{"compound": "monoclinic CaK2Br4(100) slab", "space_group": "C2/m, monoclinic", "system": "6.1 Å slab", "method": "HSE06", "computed energy band gap [eV]": 5.26}